At the r2SCAN+U+rVV10, without spin-orbit coupling, averaged at 300 K, over all directions level, NiLi2O3 (C2/m) shows a mean hole mass of 2.49 mₑ.
According to r2SCAN+rVV10, without spin-orbit coupling, averaged at 300 K, over all directions, ordered CdTe0.25Se0.75 (Pmm2) has a mean hole mass of 0.50 mₑ.
According to r2SCAN+rVV10, without spin-orbit coupling, averaged at 300 K, over all directions, CrHo3O6 (R-3) has a mean hole mass of 6.55 mₑ.
At the r2SCAN, averaged at 300 K, over all directions level, Mg4(CN2)N2 (Pnma) shows a mean hole mass of 1.09 mₑ.